When PtCsRbF6 [No. 149] is calculated with r²SCAN+SOC, the heat of formation is -2.3 eV/atom.